When Pt3Mn4 [R3] is calculated with hybrid DFT (HSE06) (remark: not the ground state), the density of states within about 0.2 eV of the Fermi level is 0.397 states/eV per atom, the spin polarisation near the Fermi level is -29.08 % and the largest spin moment on one atom is 4.405 μB.